DFT results

Q: What does PW6B95-D3(BJ)//ωB97X-D3(BJ) give for the reactant complex of the gas-phase abstraction Pt(CH3)3Cp + OH → Pt(CH2)(CH3)2Cp + H2O (doublet) (remark: not checked against measurements)?
A: The H(298 K) − ΣH(free reactants, 298 K) is -18.8 kJ/mol.

Q: What does r²SCAN+rVV10 give for a shorted BaTiO3 FeCAP (P4mm phase, (001) orientation) with RuO2-terminated SrRuO3(001) on both sides (9 cation planes thick, ending in BaO, cubic perovskite SrRuO3 strained to fit the film, abrupt single-domain model, polarity named as it started) (remark: not checked against measurements; the film is so thin that its interfaces distort its middle; the film lost most of its polarization as it relaxed)?
A: The out-of-plane internal field E_int in the film (positive if parallel to the polarization) is -0.4 MV/cm.

Q: What does optB88-vdW//rev-vdW-DF2 give for CCC* → C2* + C* on Ru(10-11) (remark: not checked against measurements)?
A: The reaction energy for separately adsorbed reactants and products is -0.59 eV.

Task: estimate the DFT-HSE06 result for interstitial O in beta-Si3N4 (space group P63/m) (in its lowest form at each charge) (remark: the supercell may bias an open shell's anisotropy; not checked against measurements).
Answer: shift of the defect formation energy on +1.5% hydrostatic volume change, q = +1, Fermi level pinned at the valence band maximum -250 meV, change in defect formation energy at +2% biaxial strain in the (001) plane for charge state +1, with the Fermi level at the VBM -791 meV and strain-induced shift in formation energy for the lowest-energy defect orientation, uniaxial stress along [100], +1% strain, q = +1, EF = E_VBM -167 meV

Task: estimate the scalar-relativistic CCSD(T) result for a single gas-phase pair of neutral B and Se atoms (lowest-lying state found, classical elastic scattering, repulsive part of the interaction, vs. relative kinetic energy) (remark: not checked against measurements).
Answer: momentum-transfer cross section at 100 eV 2.24 Å², momentum-transfer cross section at 300 eV 1.19 Å², momentum-transfer cross section at 1000 eV 0.534 Å² and momentum-transfer cross section at 3000 eV 0.213 Å²

Task: estimate the r²SCAN+rVV10 result for a freestanding Hf0.5Zr0.5O2 membrane with (101) faces and 12 cation layers, derived from the polar oIII polymorph (Pca2_1) (polar axis along c, alternating Hf and Zr planes, clean surfaces) (remark: not checked against measurements; it may have no barrier to the lower form; only metastable).
Answer: mean cation–anion bond length in cation layer 1 (numbered from the positively polarized face) 2.064 Å, mean cation–anion bond length in cation layer 2 (numbered from the positively polarized face) 2.128 Å, mean cation–anion bond length in cation layer 3 (numbered from the positively polarized face) 2.136 Å, mean cation–anion bond length in cation layer 4 (numbered from the positively polarized face) 2.126 Å, mean cation–anion bond length in cation layer 5 (numbered from the positively polarized face) 2.130 Å and mean cation–anion bond length in cation layer 6 (numbered from the positively polarized face) 2.127 Å

Q: What does DFT-HSE06 give for N on O's site in HfO2 (space group Pca21) (in its lowest form at each charge) (remark: the supercell may bias an open shell's anisotropy; not checked against measurements)?
A: The CTL (+1/0) referenced to the valence band edge, cell volume changed hydrostatically by -1.5% is 1.752 eV, the CTL (+1/0) referenced to the valence band edge, cell volume changed hydrostatically by +1.5% is 1.872 eV, the defect level E(+1/0) − Ev, (001) biaxial strain of -2% is 1.745 eV, the defect level E(+1/0) − Ev, (001) biaxial strain of +2% is 1.880 eV, the Fermi level above EV at which the stable charge state changes between +1 and 0, at -1% strain under uniaxial stress along [100] is 1.833 eV and the Fermi level above EV at which the stable charge state changes between +1 and 0, at +1% strain under uniaxial stress along [100] is 1.788 eV.

Task: estimate the DFT-HSE06 result for N on O's site next to N on O's site in bixbyite In2O3 (space group Ia-3) (charge +1, spin 1/2, about C2 symmetry, nucleus: O with 4 In at 2.12 to 2.27 Å, 3.28 Å from the atom with the most spin, mean of 2 alike).
Answer: oxygen-17 hyperfine interaction tensor eigenvalue closest to zero -7.00 MHz, ¹⁷O HFC principal value Aii (second largest in magnitude) -7.16 MHz, ¹⁷O principal hyperfine coupling constant (largest in magnitude) -15.2 MHz and core spin-polarisation contribution to A_iso(¹⁷O) 2.02 MHz

Task: estimate the DFT-r2SCAN result for the Σ27 (552)[1-10] symmetric tilt grain boundary in fcc Cu (remark: not checked against measurements).
Answer: work of separation into two free surfaces 2.66 J/m2

Task: estimate the rev-vdW-DF2 result for MoO2Cl2 (space group Cc) (remark: has imaginary modes).
Answer: shortest Cl-Mo interatomic distance 2.303 Å, shortest Cl-O interatomic distance 2.875 Å, shortest Mo-O interatomic distance 1.730 Å and nearest-neighbour O-O distance 2.710 Å

Q: What does r²SCAN+rVV10 give for the reaction [CH3O3S]* + Ru(tmm)(CO)3 → [CH3O3S]Ru(tmm)(CO)2* + CO (Ru(tmm)(CO)3 = tricarbonyl(trimethylenemethane)ruthenium) at a full inhibitor layer of methanesulfonic acid (bound by MeSO3H + OH* → CH3SO3* + H2O; 0.7 per nm²) on methylated amorphous SiO2 with 2.8 Si-CH3/nm² and 1.4 OH/nm² (model of SiOCH) (1.45 nm² surface unit cell) (remark: an unconfirmed saddle; one patch of a glass that a learned potential made; the slab may have a lower form)?
A: The reacting Ru–O bond distance at the saddle point is 2.81 Å and the reacting Ru–C bond distance at the saddle point is 2.83 Å.

Q: What does DFT-HSE06 give for an O vacancy with added F near the interface of Al2O3 on As-terminated In0.5Ga0.5As(001) (1.0 Å into the amorphous Al2O3 from interface 1, the upper As-terminated (001) face of In0.5Ga0.5As against Al2O3) (remark: one site in one model; includes a wider rearrangement of the stack; not checked against measurements)?
A: The binding energy (positive if bound) relative to interstitial F 4.9 Å into the amorphous Al2O3 (Fermi level at the VBM of In0.5Ga0.5As) is 0.94 eV, the binding energy (positive if bound) relative to interstitial F 4.9 Å into the amorphous Al2O3 (Fermi level at mid-gap of In0.5Ga0.5As) is 0.42 eV and the binding energy (positive if bound) relative to interstitial F 4.9 Å into the amorphous Al2O3 (Fermi level at the CBM of In0.5Ga0.5As) is -0.10 eV.

Task: estimate the LAK on r²SCAN geometries result for a Ga atom (bonded to 4 O; 3.08 Å from the defect) at interstitial H (charge +1; as a hydroxyl; nearest metals Ga at 2.4 Å, Zn at 2.5 Å, Ga at 3.1 Å, In at 3.2 Å and Zn at 3.7 Å) in a-In–Ga–Zn–O with cation ratio In:Ga:Zn = 3:2:1 (remark: such values missed their lab check; a learned potential made the glass).
Answer: ⁷¹Ga C_Q 9.8 MHz

Q: What does transition-state theory on PBE0-D3(BJ) give for the gas-phase reaction GeCl4 + HF → GeFCl3 + HCl (remark: not checked against measurements; the barrier from the reactants' complex may be much higher)?
A: The log10 k_eff (s⁻¹) per molecule at 100 Pa co-reactant pressure and 200 °C is -8.7, the log10 k_eff (s⁻¹) per molecule at 100 Pa co-reactant pressure and 300 °C is -6.6 and the log10 k_eff (s⁻¹) per molecule at 100 Pa co-reactant pressure and 400 °C is -5.1.

Task: estimate the DFT-PBEsol result for Ce-alloyed polar Pca2₁ Hf0.5Zr0.5O2 with Ce on 6.25% of cation sites ((111) epitaxial film, biaxial strain of +1%, alloy modelled by one Hf15Zr15Ce2O64 SQS, spatially uniform switching by oxygen transit through the metal planes, via Pbcm) (remark: the same calculation in r2SCAN+rVV10 missed its lab check; real films switch at far lower fields).
Answer: homogeneous-switching coercive field from the path's steepest slope, forward 16.0 MV/cm and ideal coercive field from the steepest point of the switching energy profile, backward 16.4 MV/cm

Task: estimate the rev-vdW-DF2 result for solid Co(C15H26P)(CO) (C15H26P has SMILES CCP(CC)CC[c-]1c(C)c(C)c(C)c1C) (molecular crystal, P212121, Z = 4 (primitive cell)) (remark: this method missed its lab check on differences between like compounds; this functional's sublimation energies depend on the pseudopotentials).
Answer: E_sub (no ZPE or thermal corrections) 118.4 kJ/mol, ΔH_sub(298 K) estimated as ΔE_static − 2RT 113.4 kJ/mol, static sublimation energy without molecular relaxation 125.7 kJ/mol and negative of the monomer deformation energy in the crystal (−E_def) -7.3 kJ/mol

Q: What does HSE06 on r²SCAN geometries give for an O atom (bonded to 1 In, 1 Ga and 2 Zn at 1.80 to 2.34 Å) in InGaZnO4 in a low-density amorphous state at 5.24 g/cm³ (defect-free, melt-quenched sample 5) (remark: such values missed their lab check; a learned potential made the glass; the sign means little, as η is near 1)?
A: The ¹⁷O quadrupole coupling constant (C_Q) is 3.57 MHz.

Task: estimate the rev-vdW-DF2//r²SCAN+rVV10 result for the reaction ZnCl2* + DME(g) → ZnCl2(DME)* (DME = 1,2-dimethoxyethane) at a top Zn atom (originally bonded to 3 O) on bare wurtzite ZnO(10-10) (1.34 nm² cell) (remark: not checked against measurements; a state may be metastable).
Answer: reaction energy ΔE for taking up the ligand -1.14 eV

Task: estimate the HSE06 on r²SCAN+rVV10 geometries result for ZnO (wurtzite), Mg content 66.7% of cation sites (ε = 0% (biaxial), (0001) film, Mg32Zn16O48 SQS supercell, collective wurtzite-to-wurtzite inversion via the layered-hexagonal geometry).
Answer: computed band gap (at the transition state) 4.37 eV

Q: What does harmonic transition-state theory on rev-vdW-DF2 give for SiHN(CH3)2(ads) → SiN(CH3)2(ads) + H(ads) on Si-terminated C54-phase TiSi2(111) (remark: this method missed its lab check on barriers)?
A: The log₁₀ of the forward rate constant kf (s⁻¹) at 200 °C is 8.0, the log₁₀ of the forward rate constant kf (s⁻¹) at 300 °C is 8.9, the log₁₀ of the forward rate constant kf (s⁻¹) at 400 °C is 9.5 and the log10 of the backward rate constant in site⁻¹ s⁻¹ at 300 °C and unit coverages is 9.5.

Q: What does rev-vdW-DF2 give for O2_S in free-standing monolayer 1T-ZrS2?
A: The stable defect charge q (EF = midgap) is 0.00 e.

Q: What does LAK on r²SCAN geometries give for an O atom (bonded to 3 In and 1 Ga; 3.48 Å from the defect) at an O vacancy (charge +2; the missing O was bonded to 3 In; nearest metals In at 2.3 Å, In at 2.4 Å, In at 2.7 Å, Ga at 3.0 Å and Zn at 3.1 Å) in a-In–Ga–Zn–O with cation ratio In:Ga:Zn = 4:2:3 (remark: such values missed their lab check; a learned potential made the glass; includes a lasting rearrangement of the glass; the sign means little, as η is near 1)?
A: The ¹⁷O quadrupole coupling constant (C_Q) is 2.00 MHz.

Task: estimate the rev-vdW-DF2 result for a 6-atom Mo cluster on bare AlN(10-10) (unreacted with the surface) (remark: the same calculation in r2SCAN+rVV10 missed its lab check; a larger cell may hold a lower, longer shape; the program warned about an electronic state; the flat form isn't level).
Answer: energy of the heaped or upright form less the flat-lying form 0.68 eV

Task: estimate the PBE0-D3(BJ)//ωB97X-D3(BJ) result for F⁺ fragment ion production via e⁻ + GeFBr2 → GeBr2 + F⁺ + 2e⁻ in the gas phase (remark: not checked against measurements).
Answer: reaction threshold energy from thermochemistry at 0 K 20.66 eV

Q: What does ωB97M-V//r²SCAN+rVV10 give for the reaction Ga(CH3)3(g) → Ga(CH3)2* + CH3* (dissociative adsorption) at two neighbouring rebonded atoms at a step's foot (bare Si and bare Si) on Si(001)-(2×1):H surface with SB steps of the rebonded type, bare only at the reaction site (surface cell area 4.73 nm²) (remark: not checked against measurements)?
A: The reaction energy relative to the separated reactants is -3.35 eV.

Q: What does ωB97M-V//ωB97X-D3(BJ) give for the gas-phase dissociation BCl2(OEt)⁺ → BCl2 + OEt⁺ (rearranged) (remark: not checked against measurements)?
A: The energy change on dissociation at 0 K is 1.51 eV.

Task: estimate the LAK on r²SCAN geometries result for an O vacancy holding one H (charge 0; as H on metal; the missing O was bonded to 2 Ga and 1 Zn; nearest metals Ga at 1.8 Å, Ga at 2.0 Å, Zn at 2.1 Å, Ga at 2.9 Å and Ga at 3.6 Å) in a-In–Ga–Zn–O with cation ratio In:Ga:Zn = 1:4:1 (remark: not checked against measurements; a learned potential made the glass; it may ionize in a larger cell; this form is never the stable one in HSE06).
Answer: rms width of the whole ESR spectrum from In, Ga and H hyperfine coupling 161.3 mT, root-mean-square width of the entire electron spin resonance spectrum arising from indium, gallium and hydrogen hyperfine interactions (neglecting the nucleus that broadens it most) 17.3 mT and spin-density participation ratio normalised to a cell of about 170 atoms 0.024

Task: estimate the rev-vdW-DF2 result for the sublimation 1/2 Al2(OSiMe3)2H4(s) → AlC3H11OSi(g) (C2/c phase, molecular solid, 2 formula units in each primitive cell) (remark: this method missed its lab check on differences between like compounds; this functional's sublimation energies depend on the pseudopotentials).
Answer: E_sub (no ZPE or thermal corrections) 174.5 kJ/mol and ΔH_sub(298 K) estimated as ΔE_static − 2RT 169.6 kJ/mol

Task: estimate the DFT-r2SCAN result for interstitial As in C (space group Fd-3m) (in the lowest form on its migration path) (remark: this method missed its lab check).
Answer: minimum eigenvalue of the elastic dipole tensor P(q = +1), electron chemical potential at the VBM (positive for a defect that expands the host) 42.0 eV, middle principal elastic dipole moment at charge +1, Fermi level at VBM (sign convention: positive expands the crystal) 47.7 eV and highest principal component of the elastic dipole tensor, P_max (charge state +1, Fermi level at the valence band maximum, positive for expansion of the host) 92.7 eV

Task: estimate the ωB97M-V//ωB97X-D3(BJ) result for the gas-phase dissociation Y(EtCp)⁺ (rearranged) → Y⁺ + EtCp (remark: not checked against measurements; a ground state's spin is unsure; spin-contaminated).
Answer: energy change on dissociation at 0 K 4.87 eV

Task: estimate the HSE06 on r²SCAN+rVV10 geometries result for tetragonal HfO2 in P42/nmc with Y at 6.25% and Ce at 3.12% of the cation sites and O vacancies at 1.56% of the O sites for charge neutrality (0 GPa, Hf29Y2CeO63 quasirandom supercell, single configuration) (remark: not checked against measurements).
Answer: HOMO energy relative to the polar Pca2_1 phase, anion-aligned -0.10 eV and lowest unoccupied level relative to that of the polar Pca21 phase, aligned at the anions 0.31 eV

Q: What does DFT-PBEsol give for the (312) twin boundary in MnP-type NiSi (remark: not checked against measurements; a lower structure may exist)?
A: The work of separation into two free surfaces is 3.08 J/m2.